DFT (PBEsol) run on trigonal In3GaAl2As6 (P3m1), point defect H_i^{0}, 36-atom supercell, elemental reference states finished: formation enthalpy = 1.27 eV
DFT (LDA) run on monoclinic ZrTiO4 (zirconium titanate) (P2/c), (001) surface plane, 5.2 Å thick layer finished: CBM depth below vacuum = 3.42 eV
DFT (r2SCAN) run on A15 Nb3Pb (Pm-3n), point defect V_Pb^{0}, 32-site supercell finished: mean outward relaxation of the nearest neighbours around the defect = -0.075 Å, maximum atomic displacement in the host lattice = 0.077 Å
DFT (PBEsol) run on In2TeSe (P4/mmm) finished: ρ_calc = 6.713 g cm⁻³, mean nearest-neighbour distance = 2.997 Å, mean separation ⟨d⟩ between tellurium and its 6 closest neighbors = 2.999 Å, mean separation ⟨d⟩ between selenium and its 6 closest neighbors = 2.999 Å